{"compound": "CaDy2Ta2WN6", "space_group": "Cmcm", "method": "r2SCAN", "shear elastic modulus [GPa]": 177, "Young's modulus E [GPa]": 434}
{"compound": "Ni2Be3Si", "space_group": "P-3m1", "method": "r2SCAN", "shear elastic modulus [GPa]": 84.9, "Young's modulus E [GPa]": 221}
{"compound": "LiAl3B8", "space_group": "P6/mmm", "method": "r2SCAN", "shear elastic modulus [GPa]": 100, "Young's modulus E [GPa]": 248}
{"compound": "Ag3Sn2Ge3P6", "space_group": "I-43m", "method": "r2SCAN", "shear elastic modulus [GPa]": 37, "Young's modulus E [GPa]": 94}
{"compound": "GeSiO4", "space_group": "I-4", "method": "r2SCAN", "shear elastic modulus [GPa]": 25, "Young's modulus E [GPa]": 58}
{"compound": "PdCdAs", "space_group": "F-43m", "method": "r2SCAN", "shear elastic modulus [GPa]": 9, "Young's modulus E [GPa]": 26}
{"compound": "Ge4S5", "space_group": "Immm", "method": "r2SCAN+rVV10", "shear elastic modulus [GPa]": 31, "Young's modulus E [GPa]": 80}
{"compound": "Mg4MnO5", "space_group": "I4/m", "method": "r2SCAN+U", "shear elastic modulus [GPa]": 116, "Young's modulus E [GPa]": 281}
{"compound": "HfMoC2", "space_group": "P4/mmm", "method": "r2SCAN", "shear elastic modulus [GPa]": 197, "Young's modulus E [GPa]": 483}
{"compound": "LiVS2", "space_group": "C2/m", "method": "r2SCAN", "shear elastic modulus [GPa]": 47, "Young's modulus E [GPa]": 115}
{"compound": "Ca2CoVO6", "space_group": "P21/c", "method": "r2SCAN+U", "shear elastic modulus [GPa]": 108, "Young's modulus E [GPa]": 275}
{"compound": "Ag2Sc3AsTe4", "space_group": "R-3m", "method": "r2SCAN", "shear elastic modulus [GPa]": 26, "Young's modulus E [GPa]": 68}
{"compound": "ScTa2N3", "space_group": "R-3m", "method": "r2SCAN", "shear elastic modulus [GPa]": 221, "Young's modulus E [GPa]": 538}
{"compound": "Sr4Bi3SbO12", "space_group": "P-1", "method": "r2SCAN", "shear elastic modulus [GPa]": 58, "Young's modulus E [GPa]": 151}
{"compound": "Sc4SbSeBr4", "space_group": "P3m1", "method": "r2SCAN", "shear elastic modulus [GPa]": 12, "Young's modulus E [GPa]": 29}
{"compound": "12H-SiAlON (Al5SiO2N5)", "space_group": "P63mc", "method": "r2SCAN", "shear elastic modulus [GPa]": 123, "Young's modulus E [GPa]": 312}
{"compound": "RuAsP", "space_group": "Pmn21", "method": "r2SCAN", "shear elastic modulus [GPa]": 134, "Young's modulus E [GPa]": 321}
{"compound": "BaSrScGaO5", "space_group": "Cc", "method": "r2SCAN", "shear elastic modulus [GPa]": 59, "Young's modulus E [GPa]": 151}
{"compound": "YbBe2P2", "space_group": "P-3m1", "method": "r2SCAN+rVV10", "shear elastic modulus [GPa]": 65, "Young's modulus E [GPa]": 158}
{"compound": "Be2ClF7", "space_group": "Cc", "method": "r2SCAN+rVV10", "shear elastic modulus [GPa]": 8, "Young's modulus E [GPa]": 20}
{"compound": "Pd2PtZnAl2", "space_group": "Pmc21", "method": "r2SCAN", "shear elastic modulus [GPa]": 39, "Young's modulus E [GPa]": 109}
{"compound": "YSc4O", "space_group": "Cmcm", "method": "r2SCAN", "shear elastic modulus [GPa]": 43, "Young's modulus E [GPa]": 106}
{"compound": "HfTi3NbN5", "space_group": "R3m", "method": "r2SCAN", "shear elastic modulus [GPa]": 175, "Young's modulus E [GPa]": 437}
{"compound": "HfSbTe", "space_group": "Immm", "method": "r2SCAN", "shear elastic modulus [GPa]": 54, "Young's modulus E [GPa]": 132}
{"compound": "CuIn", "space_group": "P63/mmc", "method": "r2SCAN+rVV10", "shear elastic modulus [GPa]": 18, "Young's modulus E [GPa]": 51}
{"compound": "Cs2CuVTe4", "space_group": "Pca21", "method": "r2SCAN", "shear elastic modulus [GPa]": 6, "Young's modulus E [GPa]": 16}
{"compound": "Li6La3Bi3Te4O24", "space_group": "I4132", "method": "r2SCAN", "shear elastic modulus [GPa]": 54, "Young's modulus E [GPa]": 141}
{"compound": "galena (PbS)", "space_group": "Fm-3m", "method": "r2SCAN+rVV10", "shear elastic modulus [GPa]": 33, "Young's modulus E [GPa]": 84, "measured": "shear modulus = 34.3 GPa (isotropic-solid value), Young's modulus = 70.2 GPa (300 K, ultrasonic pulse-echo)"}
{"compound": "Zr5Ir3B", "space_group": "P63/mcm", "method": "PBEsol", "shear elastic modulus [GPa]": 44, "Young's modulus E [GPa]": 121}
{"compound": "tristrontium tungstate (Sr3WO6)", "space_group": "P21/c", "method": "r2SCAN", "shear elastic modulus [GPa]": 54, "Young's modulus E [GPa]": 137}
{"compound": "Tl5VO5", "space_group": "P1", "system": "no spin", "method": "r2SCAN+rVV10", "shear elastic modulus [GPa]": 9, "Young's modulus E [GPa]": 23.5}
{"compound": "MgGaSbSe", "space_group": "Pmn21", "method": "r2SCAN+rVV10", "shear elastic modulus [GPa]": 23, "Young's modulus E [GPa]": 61}